Calculated properties

C8H12FN7O3 in P-1 by r2SCAN+rVV10 → average C Bader charge 1.05 e, average H Bader charge 0.46 e, average O Bader charge -1.28 e, average N Bader charge -1.33 e, average F Bader charge -0.68 e
In5IrPr in P4/mmm by r2SCAN → cell volume per atom 23.8 Å3/atom